Computed values

## Be$_4$V$_2$O$_9$ (beryllium vanadium oxide) in P$\bar{4}$
r2SCAN results
energy of formation: -2.63 eV/atom